Neutral platinum on the yttrium site in trigonal SrYPt2P2 (P-3m1, trigonal) (pure-element reservoirs, 24-atom supercell) was studied in hybrid DFT (HSE06) (remark: doubtful: it includes the strain energy of another functional's geometry), where its energy of formation equals 4.95 eV.

Within r²SCAN+D3(BJ), a neutral In-on-Ga antisite in InGaS2 (P63mc) (32-atom cell, from the pure elements) is found to have an energy of formation of 0.06 eV.

Within DFT (r2SCAN), a neutral Cd vacancy (site 2 of 2) in CdZnS2 (Pmm2) (24-atom cell, from the pure elements) is found to have an energy of formation of 4.30 eV.

Neutral titanium on the aluminum site (next to 8 Al, 1 Ti and 3 W) in monoclinic TiWAl6 (C2/m, monoclinic) (pure-element reservoirs, 24-atom supercell) was studied in LAK (remark: doubtful: it includes the strain energy of another functional's geometry), where its energy of formation equals 0.92 eV.

A neutral Se interstitial in SrYAgSe3 (C2/m) (36-atom cell, from the pure elements) was studied in DFT (PBEsol), where its energy of formation equals 0.22 eV.

Within hybrid DFT (HSE06), neutral aluminum on the tantalum site (site 3 of 3) in trigonal Ta3CrAl2C2 (P3m1, trigonal) (pure-element reservoirs, 32-atom supercell) (remark: doubtful: it includes the strain energy of another functional's geometry) is found to have an energy of formation of 1.82 eV.

A neutral As vacancy (4-fold site) in La2Rh4AuAs3 (P-4m2) (30-atom cell, from the pure elements) was studied in DFT (r2SCAN), where its energy of formation equals 1.88 eV.

A neutral bromine vacancy defect in tetragonal CsO4Br (I4_1/amd, tetragonal) (pure-element reservoirs, 24-atom supercell) was studied in DFT (PBEsol) (remark: doubtful: the cell isn't fully relaxed), where its energy of formation equals 0.66 eV.

A neutral platinum vacancy defect (site 2 of 4) in trigonal VPt4SSe9 (P3m1, trigonal) (pure-element reservoirs, 45-atom supercell) was studied in rVV10, where its energy of formation equals 2.95 eV.

Within DFT (PBEsol), a neutral gold vacancy defect (site 1 of 7) in orthorhombic Au13Ag3 (Amm2, orthorhombic) (Au-rich case, periodic cell with 32 atoms) is found to have an energy of formation of 0.74 eV.

Within r²SCAN+D3(BJ), a neutral Se vacancy (next to 1 Hf and 2 Zr) in Hf3ZrS4Se4 (P2/m) (24-atom cell, from the pure elements) is found to have an energy of formation of 3.83 eV.

A neutral Mo-on-Si antisite (next to 10 Mo) in Mo10Si5P (C2) (32-atom cell, from the pure elements) was studied in BEEF-vdW (remark: doubtful: it includes the strain energy of another functional's geometry), where its energy of formation equals 1.99 eV.

Within rVV10, a neutral native cadmium interstitial in tetragonal CdSnS2 (P4/mmm, tetragonal) (pure-element reservoirs, 32-atom supercell) is found to have an energy of formation of 1.81 eV.

A neutral Ca-on-Mg antisite in Ca2Mg2CuP3 (P63/mmc) (48-atom cell, from the pure elements) was studied in hybrid DFT (HSE06) (remark: doubtful: it includes the strain energy of another functional's geometry), where its energy of formation equals 0.30 eV.

Within DFT (PBEsol), a neutral lanthanum vacancy defect (site 1 of 2) in tetragonal La8Sn5Te (I-4, tetragonal) (pure-element reservoirs, 28-atom supercell) is found to have an energy of formation of 2.39 eV.

A neutral rubidium vacancy defect in tetragonal RbAgBr3 (I4/m, tetragonal) (pure-element reservoirs, 30-atom supercell) was studied in DFT (PBEsol), where its energy of formation equals 4.34 eV.